Simulation summary

Formula & Symmetry & Method & Volume [Å³/atom] \\
\hline
ZnHfCl$_{6}$ & P$\bar{3}$1c, No. 163 & r2SCAN+rVV10 & 24.6 \\
Sr$_{2}$Ni$_{9}$Ge & Cmmm, No. 65 & DFT-r2SCAN & 14.3 \\